tetragonal Ta₄PdSi (tantalum palladium silicide) [P4/mcc] (no spin) was studied in r2SCAN meta-GGA, where its volume equals 16.6 Å³ per atom. monoclinic RhTaTe₄ (rhodium tantalum telluride) [C2/m] was studied in r²SCAN+rVV10, where its density equals 8.18 g/cm³, its energy above competing phases equals -16 meV/atom, its cohesive energy equals 4.50 eV/atom and its states at Fermi level equals 0.14 per eV per atom.